Calculated properties

formula & space group & method & lattice thermal conductivity along a at 300 K by the Boltzmann equation in HSE06 [W/(m K)] & lattice thermal conductivity along b at 300 K by the Boltzmann equation in HSE06 [W/(m K)] & lattice thermal conductivity along c at 300 K by the Boltzmann equation in HSE06 [W/(m K)] & free path beyond which half of the heat is carried at 300 K by the Boltzmann equation in HSE06 [nm] & mean lattice thermal conductivity with one isotope of each element at 300 K by the Boltzmann equation in HSE06 [W/(m K)] & share of the heat-carrying phonons' scattering that is by four-phonon collisions at 300 K by the Boltzmann equation in HSE06 [%] \\
\hline
CuBe2BS4 & P-42m & DFT-HSE06 & 20.76 & 20.76 & 21.14 & 147.1 & 21.59 & 6.0 \\